{"formula": "La3GaO", "sg": "P4/mmm", "case": "neutral Ga vacancy, 25-atom cell", "xc": "r2SCAN meta-GGA", "mean outward relaxation of the nearest neighbours around the defect [Å]": -0.079, "max. displacement of host atoms [Å]": 0.099}
{"formula": "MgPb5S2Se4", "sg": "#2", "case": "neutral Pb vacancy (next to 6 Se), 36-atom cell", "xc": "DFT (PBEsol)", "mean outward relaxation of the nearest neighbours around the defect [Å]": 0.115, "max. displacement of host atoms [Å]": 0.184}
{"formula": "MnFe6Ga", "sg": "#187", "case": "neutral Ga-on-Fe antisite (site 2 of 2), 24-atom cell", "xc": "r2SCAN meta-GGA", "mean outward relaxation of the nearest neighbours around the defect [Å]": 0.015, "max. displacement of host atoms [Å]": 0.079}
{"formula": "Hf3TiIr12", "sg": "#123", "case": "neutral Ir vacancy (site 4 of 5), 32-atom cell", "xc": "r2SCAN meta-GGA", "mean outward relaxation of the nearest neighbours around the defect [Å]": -0.021, "max. displacement of host atoms [Å]": 0.094}